Calculated properties

| Compound | Symmetry | Case | Theory | Remark | Result |
|---|---|---|---|---|---|
| low-density a-InGaZnO$_4$ (ρ = 5.53 g/cm³) | - | Ga atom (neighbours O at 1.80, 1.84 and 1.87 Å; H at 1.72 Å; nearest metal In at 3.15 Å; 1.72 Å from the defect) at an O vacancy holding one H (charge -1; as H on metal; the missing O was bonded to 2 In, 1 Ga and 1 Zn; nearest metals Zn at 1.9 Å, Ga at 2.0 Å, In at 2.6 Å, In at 2.8 Å and Ga at 3.2 Å) | HSE06 ΔSCF on r2SCAN geometries | not checked against measurements; a learned potential made the glass; metals trap two of the electrons, and in HSE06 such forms are almost never as stable as charge +1; without the cell's charged background, about 0.2 eV higher per unit of positive charge | core-electron binding energy shift ΔCEBE of Ga 2p from the Ga mean in the defect-free film 0.28 eV |
| amorphous-phase Ga$_2$O$_3$ | - | Ga atom (with a share of the trapped electrons; neighbours O at 1.88, 1.91 and 1.95 Å; nearest metal Ga at 2.44 Å; 3.81 Å from the defect) at interstitial H (charge -1; as a hydroxyl; nearest metals Ga at 2.4 Å, Ga at 2.5 Å, Ga at 2.5 Å, Ga at 2.6 Å and Ga at 2.7 Å) | HSE06 ΔSCF on r2SCAN geometries | not checked against measurements; a learned potential made the glass; metals trap two of the electrons, and in HSE06 such forms are almost never as stable as charge +1; includes a lasting rearrangement of the glass; without the cell's charged background, about 0.2 eV higher per unit of positive charge | core-electron binding energy shift ΔCEBE of Ga 2p from the Ga mean in the defect-free film -0.33 eV |
| amorphous In-Ga-Zn-O (In:Ga:Zn = 4:2:3) | - | Ga atom (neighbours O at 1.89, 1.91, 1.93, 1.98 and 2.08 Å; nearest metal Zn at 2.85 Å; 3.33 Å from the defect) at interstitial H (charge +1; as a hydroxyl; nearest metals Ga at 2.4 Å, Zn at 2.5 Å, In at 2.5 Å, Zn at 2.7 Å and In at 2.7 Å) | LAK ΔSCF on r2SCAN geometries | not checked against measurements; a learned potential made the glass; without the cell's charged background, about 0.2 eV higher per unit of positive charge | core-electron binding energy shift ΔCEBE of Ga 2p from the Ga mean in the defect-free film 0.50 eV |
| amorphous In-Ga-O with In:Ga = 1:2 | - | Ga atom (with a share of the trapped electrons; neighbours O at 1.89, 1.90 and 1.95 Å; nearest metal In at 2.62 Å; 3.42 Å from the defect) at interstitial H (charge -1; as a hydroxyl; nearest metals Ga at 2.3 Å, Ga at 2.6 Å, Ga at 2.7 Å, In at 2.8 Å and Ga at 3.1 Å) | LAK ΔSCF on r2SCAN geometries | not checked against measurements; a learned potential made the glass; metals trap two of the electrons, and in HSE06 such forms are almost never as stable as charge +1; includes a lasting rearrangement of the glass; without the cell's charged background, about 0.2 eV higher per unit of positive charge | core-electron binding energy shift ΔCEBE of Ga 2p from the Ga mean in the defect-free film -0.66 eV |
| wurtzite GaN | P6$_3$mc | oxygen interstitial ($\mathrm{O_{i}}$), charge -2, atom: Ga with 1 O at 1.89 Å and 4 N at 2.02 to 2.05 Å, 1.9 Å from the defect | PBEsol ΔSCF on r2SCAN geometries | such values missed their lab check, which had only other elements | Ga 2p binding energy shift with respect to the pristine bulk -1.33 eV |
| amorphous In-Ga-O with In:Ga = 1:1 | - | Ga atom (neighbours O at 1.83, 1.87, 1.88, 1.98 and 2.22 Å; nearest metal Ga at 3.09 Å), defect-free, melt-quenched sample 2 | HSE06 ΔSCF on r2SCAN geometries | not checked against measurements; a learned potential made the glass | core-electron binding energy shift ΔCEBE of Ga 2p from the Ga mean in the defect-free film -0.14 eV |
| amorphous In-Ga-Zn oxide (In:Ga:Zn = 2:1:1) | - | Ga atom (neighbours O at 1.84, 1.86 and 1.94 Å; H at 1.58 Å; nearest metal Zn at 2.85 Å; 1.58 Å from the defect) at an O vacancy holding two H (charge 0; as two H on metals; the missing O was bonded to 1 In, 1 Ga and 1 Zn; nearest metals Zn at 1.5 Å, Ga at 2.0 Å, In at 2.2 Å, Ga at 2.8 Å and Zn at 3.7 Å) | HSE06 ΔSCF on r2SCAN geometries | not checked against measurements; a learned potential made the glass | core-electron binding energy shift ΔCEBE of Ga 2p from the Ga mean in the defect-free film -0.07 eV |
| zinc-blende GaAs | F-43m | O on As's site, charge +1, atom: Ga with 1 O at 2.02 Å and 3 As at 2.45 to 2.51 Å, 2.0 Å from the defect | r2SCAN ΔSCF | such values missed their lab check, which had only other elements; one k-point can split like atoms by about 0.3 eV | Ga 2p binding energy shift with respect to the pristine bulk 0.62 eV; Ga 2p BE shift due to initial-state effects, relative to the perfect lattice 0.44 eV; final-state term of the Ga 2p CLS (referenced to the defect-free bulk) 0.18 eV |
| monoclinic HfZrO$_4$ | Pc | defect pair of gallium on the hafnium site and the hydrogen interstitial ($\mathrm{Ga_{Hf}}$–$\mathrm{H_{i}}$), polar orthorhombic phase, Hf and Zr in alternate (001) planes, charge -2, atom: Ga with 6 O at 1.97 to 2.29 Å, part of the defect | r2SCAN ΔSCF | such values missed their lab check, which had only other elements | ΔE$_B$(Ga 2p) relative to Ga_Hf (q = -1) -0.08 eV; initial-state contribution to the Ga 2p core-level shift relative to substitutional Ga on the Hf site in charge state -1 -0.06 eV; final-state relaxation contribution to the Ga 2p BE shift (reference: Ga on the Hf sublattice at charge -1) -0.02 eV |
| SiO$_2$ on the polar planes of GaN | - | Ga atom (bonded to 1 H at 1.88 Å and 4 N at 1.97 to 2.00 Å; bonded to the added H; 4.0 Å into the GaN from the interface at the N face (000-1) of GaN) at interstitial H (charge -1; 4.6 Å into the GaN from the interface at the N face (000-1) of GaN) in a stack | HSE06 ΔSCF | atoms' shifts narrowly missed their lab check; one small model of the interface | Ga 2p CLS vs. the mean BE in the defect-free GaN interior -0.60 eV |
| amorphous Ga-Zn oxide (Ga:Zn = 5:1) | - | Ga atom (neighbours O at 1.85, 1.86, 1.91 and 1.92 Å; nearest metal Ga at 3.18 Å; 2.85 Å from the defect) at an O vacancy (charge +2; the missing O was bonded to 2 Ga and 1 Zn; nearest metals Ga at 2.0 Å, Zn at 2.4 Å, Ga at 2.9 Å, Ga at 3.0 Å and Ga at 3.1 Å) | r2SCAN ΔSCF | not checked against measurements; a learned potential made the glass; includes a lasting rearrangement of the glass; without the cell's charged background, about 0.2 eV higher per unit of positive charge | core-electron binding energy shift ΔCEBE of Ga 2p from the Ga mean in the defect-free film 0.79 eV |
| amorphous In-Ga-Zn-O (In:Ga:Zn = 1:3:2) | - | Ga atom (neighbours O at 1.82, 1.83 and 1.83 Å; H at 1.69 Å; nearest metal Zn at 2.98 Å; 1.69 Å from the defect) at an O vacancy holding two H (charge +2; as one H on metal and a hydroxyl; the missing O was bonded to 2 In, 1 Ga and 1 Zn; nearest metals Ga at 1.7 Å, In at 2.2 Å, Zn at 2.6 Å, In at 2.7 Å and Ga at 3.7 Å) | LAK ΔSCF on r2SCAN geometries | not checked against measurements; a learned potential made the glass; without the cell's charged background, about 0.2 eV higher per unit of positive charge | core-electron binding energy shift ΔCEBE of Ga 2p from the Ga mean in the defect-free film -0.11 eV |